First-principles data

monoclinic Ca8Si19O40F12 [P2]; r2SCAN (remark: without LO-TO splitting); ω_max(Γ) 1224 cm^-1